formula; case; method; remark; average H–N ICOHP of added H bonded to 1 N [eV]; mean ICOBI per H–N bond, added H with 1 N neighbors
initially bare AlN(10-10) surface at HCl coverage of 6.5 nm⁻²; 0.93 nm² cell; r²SCAN+rVV10; from a provisional projection; -8.49; 0.81